Compound	Symmetry	Case	Method	Remark	Result
monoclinic HfO2	P21/c	Li-Ba pair (Li_i–Ba_Hf), charge -1, atom: Li with 5 O at 1.83 to 2.27 Å and 4 Hf at 2.62 to 2.78 Å, part of the defect	HSE06 ΔSCF on r²SCAN geometries	such values missed their lab check, which had only other elements	ΔE_B(Li 1s) relative to Li_Hf (q = -3) 0.34 eV
surface reaction HCOOH(ads) → HCO(ads) + OH(ads) on N(CH3)2-covered Mo(321) (3.6 N(CH3)2 per nm²)	-	slab cell with a surface area of 1.11 nm²	r²SCAN+rVV10//rev-vdW-DF2	the same calculation in rev-vdW-DF2 missed its lab check on clean surfaces' barriers; any barrier to entering the layer is left out; only an estimate, as no saddle converged	transition-state energy referenced to the vapour-phase reactant -1.63 eV
bilayer of H-WSTe (S-W-Te from the bottom) with its upper layer shifted 5/6 of the cell's long diagonal from AbA AbA stacking	-	sites lettered from the bottom, anions in capitals, AbA BcB is at 1/3	r²SCAN+rVV10	not checked against measurements; rough, as the gap is nearly or fully closed	total energy minus that of the AbA BcB stacking sequence 52.53 meV per unit cell; vertical distance between the nearest atomic planes of adjacent layers 3.690 angstrom; change in electrostatic potential from the bottom vacuum to the top vacuum 2733.5 mV
amorphous indium gallium zinc oxide with an atomic ratio of In:Ga:Zn = 1:3:6	-	O atom (bonded to 1 In and 3 Zn; 2.87 Å from the defect) at an O vacancy (charge +2; the missing O was bonded to 2 Ga and 1 Zn; nearest metals Ga at 2.0 Å, Zn at 2.5 Å, Zn at 3.1 Å, Ga at 3.2 Å and Zn at 3.4 Å)	r2SCAN	such values missed their lab check; a learned potential made the glass; includes a lasting rearrangement of the glass	C_Q (e²qQ/h) of ¹⁷O -1.86 MHz; EFG asymmetry parameter η 0.36
dissociation of adsorbed O3 into adsorbed O2 and O on Ni(111)	-	-	harmonic transition-state theory on RPBE//rev-vdW-DF2	a stray imaginary mode, so a lower structure may lie near; it probably has a faster way to split; no saddle, as the path falls straight to the products; further bonds break past the saddle	base-10 logarithm of the forward reaction rate constant in s⁻¹ at 200 °C 12.2; base-10 logarithm of the forward reaction rate constant in s⁻¹ at 300 °C 12.2; base-10 logarithm of the forward reaction rate constant in s⁻¹ at 400 °C 12.2
GaAlAs2 in the P-4m2 structure with 3.12% substitution of As by Te (6.8×10²⁰ cm⁻³)	-	ordered alloy supercell, periodic charge-neutral doping, pristine r2SCAN lattice constants, SOC not included	TASK on r²SCAN geometries	not checked against measurements	electron Fermi energy (E_F − E_c) from the unperturbed host band structure at the same carrier concentration 0.464 eV; g(E_F) of the undoped host in the rigid-band model at equal electron concentration 4.3e+21 per eV per cm³
monoclinic ZrO2	-	Ti-Ge pair (Ti_Zr–Ge_Zr), charge +1, spin 1/2, about C1 symmetry, nucleus: O with 1 Ti at 2.02 Å, 2 Zr at 2.23 to 2.35 Å and 1 O at 2.30 Å, with the most spin	r²SCAN on HSE06 geometries	a lower, rearranged state exists; in a test radical the isotropic part was over 25% off the all-electron value	¹⁷O Fermi contact term -96.1 MHz; electron–nuclear dipolar coupling constant T for ¹⁷O (A∥ = A_iso + 2T) -103 MHz
Mg/Ta co-substituted Pca2₁ ZrO2 (Mg on 6.25% of cation sites, Ta on 12.5% of cation sites)	-	cell and ions relaxed to zero stress, single Zr26Ta4Mg2O64 SQS cell	PBEsol	not checked against measurements	average high-frequency dielectric constant ε_∞ 5.50